Simulation summary

Q: What does PW91 give for Co4NiAl5 (P4/m)?
A: The density of electronic states g(E) within roughly 0.2 eV on either side of the Fermi level is 0.560 states/eV per atom, the DOS spin polarization near E$_F$ is 26.16 % and the maximum local spin moment is 0.248 Bohr magnetons.

Q: What does DFT (PBEsol) give for B2 NiAl (uniaxial strain ε = +2% along [110])?
A: The density of electronic states g(E) within roughly 0.2 eV on either side of the Fermi level is 0.415 states/eV per atom, the ⟨v$_F$⟩ is 7.033 10⁵ m/s, the strain energy is 3.798 meV per atom and the σ (uniaxial, tension positive) is 5.056 GPa.

Q: What does DFT (PBE) give for TiVGe2Si2 (F222)?
A: The density of electronic states g(E) within roughly 0.2 eV on either side of the Fermi level is 0.356 states/eV per atom.

Task: estimate the PBE+D3(BJ) result for In$_3$AlNSb$_3$ (#25) (biaxial ε$_∥$ = +0.5%, (001) plane).
Answer: density of electronic states g(E) within roughly 0.2 eV on either side of the Fermi level 0.191 states/eV per atom, strain energy 0.159 meV per atom and average in-plane normal stress (+ tensile, − compressive) 0.312 GPa